Calculated properties

## reaction Ru(tmm)(CO)3* + O* → Ru(CH2C(CH)CH2)(CO)3* + OH* on Ru(10-15) precovered with 8.9 O per nm², 1.69 nm² cell, tmm: trimethylenemethane
rev-vdW-DF2 results
remark: this method missed its lab check on clean surfaces' barriers; the layer rearranges into a higher form than its reference, and a lower one may exist; an adsorbed state may be short-lived; the layer rearranges into a lower form than its reference; the layer has a lower arrangement that the search missed; the barrier may be far too high, as the path may not begin at the reactant's lowest pose; the search may have missed a lower arrangement of the layer
reaction barrier referenced to the separately adsorbed reactants: 1.73 eV

## Langmuir–Hinshelwood step MoO₂F₂* + Al* → MoO₂F* + AlF* on the (110) surface of Mo precovered with 14.3 Al per nm², lateral cell area: 1.12 nm²
optB88-vdW//rev-vdW-DF2 results
remark: the same calculation in rev-vdW-DF2 missed its lab check on clean surfaces' barriers; an adsorbed state may be short-lived; it may split as it lands; the path may rise further; only an estimate, as no saddle converged; further bonds break past the saddle
reaction barrier referenced to the separately adsorbed reactants: 0.86 eV

## reaction Al(CH3)* + H* → Al* + CH4* on Al/Cu-terminated θ-CuAl2(101)
rev-vdW-DF2 results
remark: this method missed its lab check
reaction barrier referenced to the separately adsorbed reactants: 1.63 eV

## reaction NiH(tmeda)Cl* + H* → Ni(tmeda)Cl* + H2* on Al-terminated NiAl(100), tmeda: tetramethylethylenediamine
r2SCAN+rVV10//rev-vdW-DF2 results
remark: the same calculation in rev-vdW-DF2 missed its lab check; the saddle has no imaginary mode on a rigid slab
reaction barrier referenced to the separately adsorbed reactants: 1.84 eV

## the reaction Ti(N(CH3)2)2Cl2* + SiH3* → Ti(N(CH3)2)2Cl* + SiH3Cl* on Si/Ti-terminated C54-TiSi2(131) (axes a < b < c)
rev-vdW-DF2 results
remark: this method missed its lab check
reaction barrier referenced to the separately adsorbed reactants: 1.29 eV

## reaction HfCpCl3* + H* → HfCpCl2* + HCl* on Si-terminated HfSi(210) (axes b < c < a)
optB88-vdW//rev-vdW-DF2 results
remark: the same calculation in rev-vdW-DF2 missed its lab check; a reactant or product has no intact minimum
reaction barrier referenced to the separately adsorbed reactants: 1.99 eV

## Al(C₂H₅)* + H* → Al* + C₂H₆* on Al/Ru-terminated RuAl(110)
rev-vdW-DF2 results
remark: this method missed its lab check
reaction barrier referenced to the separately adsorbed reactants: 1.64 eV

## reaction MoF₆* + SiI₃* → MoF₅* + SiFI₃* on Si-terminated hexagonal MoSi₂(101̄1)
optB88-vdW//rev-vdW-DF2 results
remark: the same calculation in rev-vdW-DF2 missed its lab check; the surface itself rearranges; an adsorbate has partly split; a much lower path may exist; only an estimate, as no saddle converged; further bonds break past the saddle
reaction barrier referenced to the separately adsorbed reactants: 1.79 eV

## the reaction HfF4* + H* → HfF3* + HF* on Hf/N-terminated HfN(100)
optB88-vdW//rev-vdW-DF2 results
remark: the same calculation in rev-vdW-DF2 missed its lab check; a lower path, on which other bonds change too, may exist; freeing the products takes more than this barrier; a lower minimum lies just before the saddle; only an estimate, as no saddle converged; a reactant or product has no intact minimum
reaction barrier referenced to the separately adsorbed reactants: 2.84 eV

## HCOOH* + F* → HCOO* + HF* step on the (111) surface of Pt
r2SCAN+rVV10//rev-vdW-DF2 results
remark: the same calculation in rev-vdW-DF2 missed its lab check; a lower minimum lies just before the saddle; the top lies below the separated reactants or products
reaction barrier referenced to the separately adsorbed reactants: -0.33 eV

## reaction Rh(hfac)(CO)2* + H* → Rh(CO)2* + Hhfac* on Rh(100), Hhfac: hexafluoroacetylacetone (enol), hfac: hexafluoroacetylacetonate
optB88-vdW//rev-vdW-DF2 results
remark: the same calculation in rev-vdW-DF2 missed its lab check
reaction barrier referenced to the separately adsorbed reactants: 1.53 eV

## the reaction CHCCCHCHO* + O* → CHCCCHCO* + OH* on Ir(100)
r2SCAN+rVV10//rev-vdW-DF2 results
remark: the same calculation in rev-vdW-DF2 missed its lab check
reaction barrier referenced to the separately adsorbed reactants: 1.13 eV

## reaction Si₂H₆* + Cl* → SiH₃SiH₂* + HCl* on Ni/Si-terminated NiSi(010) (axes b < a < c)
r2SCAN+rVV10//rev-vdW-DF2 results
remark: the same calculation in rev-vdW-DF2 missed its lab check; an adsorbate has partly split; the barrier may be far too high, as the path may not begin at the reactant's lowest pose
reaction barrier referenced to the separately adsorbed reactants: 1.33 eV

## the reaction Zr(C2H5)Br3* + H* → ZrBr3* + C2H6* on Al-terminated D023-ZrAl3(110)
optB88-vdW//rev-vdW-DF2 results
remark: the same calculation in rev-vdW-DF2 missed its lab check
reaction barrier referenced to the separately adsorbed reactants: 0.80 eV

## the reaction hfac* + HI* → Hhfac* + I* on Cu(111), Hhfac: hexafluoroacetylacetone (enol), hfac: hexafluoroacetylacetonate
RPBE//rev-vdW-DF2 results
remark: the path may rise further; only an estimate, as no saddle converged
reaction barrier referenced to the separately adsorbed reactants: 0.49 eV

## step NiCl₂* + H* → NiCl* + HCl* on Si-terminated NiSi₂(111) at a pre-existing H coverage of 7.8 per nm², lateral cell area: 1.15 nm²
rev-vdW-DF2 results
remark: this method missed its lab check on clean surfaces' barriers; the layer rearranges into a higher form than its reference, and a lower one may exist; it may split as it lands
reaction barrier referenced to the separately adsorbed reactants: 1.05 eV